Computed values

zincblende gallium phosphide (F-43m), -3% biaxial strain in the (001) plane, other dimensions held | GW (G₀W₀@PBE) | calculated smallest direct gap: 2.808 eV; vs lab value: unstrained GaP (F-43m): smallest direct gap = 2.77 eV (E0 transition)
Zr2TiGeO8 (Cm), +3% biaxial strain in the (100) plane | GGA-PBEsol | calculated smallest direct gap: 3.499 eV